barium platinum germanide (BaPtGe₃) (I4mm); HSE03; DOS within ~0.4 eV of EF: 0.301 states/eV per atom
ordered Hf₀.₅Zr₀.₅S₁.₇₅Te₀.₂₅ (Pm); r²SCAN; DOS within ~0.4 eV of EF: 0.132 states/eV per atom